DFT results

rock-salt BN by MS2 (remark: doubtful: it includes the strain energy of another functional's geometry) → energy difference ΔE with respect to the P63/mmc phase 1891 meV per atom
δ-HfN by PBE (remark: doubtful: it includes the strain energy of another functional's geometry) → energy difference ΔE with respect to the P63/mmc phase -25.11 meV per atom
cubic diamond (C) by PET-OMat-S (machine-learned potential) (remark: doubtful: it includes the strain energy of another functional's geometry) → energy difference ΔE with respect to the P63/mmc phase 94.81 meV per atom